Crystal; Space group; Case; Functional; Computed bandgap [eV]; measured
CaIn2Se4; I-42m; -; HSE06@PBE; 1.83; -
cubic elpasolite Cs2NaYF6; -; -; HSE06@PBE; 9.03; -
SnSiO4; Cmmm; -1% biaxial strain in the (001) plane; GW (G₀W₀@PBE); 4.34; -
HfSSe; P2/m; -1% uniaxial strain along [001]; GW (G₀W₀@LDA); 0.87; -
Al2SbAs; Ima2; -; DFT-LDA; 0.49; -
SnGe3O8; Immm; -2.4% uniaxial strain along [010]; HSE06@PBE; 3.17; -
cubic ZrO2; Fm-3m; -; r2SCAN meta-GGA; 3.93; band gap 5.8 eV (cubic fluorite, indirect)
PbSi2CGe2; P3m1; +1.6% biaxial strain in the (0001) plane, other dimensions held; DFT-LDA; 0.00; -